First-principles data

| formula | case | theory | remark | A_iso(⁶⁹Ga) [MHz] | anisotropic part (A∥ − a_iso)/2 of the ⁶⁹Ga hyperfine interaction [MHz] |
|---|---|---|---|---|---|
| cubic GaP | pair made of a Si atom occupying a Ga lattice site and a N atom occupying a P lattice site (SiGa–NP), charge 0, spin 1/2, about Cs symmetry, nucleus: Ga with 4 P at 2.35 to 2.41 Å, 4.07 Å from the atom with the most spin, mean of 2 alike | r2SCAN on HSE06 geometries | probably depends on the cell's size; the isotropic part lacks core polarization; in a test radical the isotropic part was over 25% off the all-electron value | 195 | 4.90 |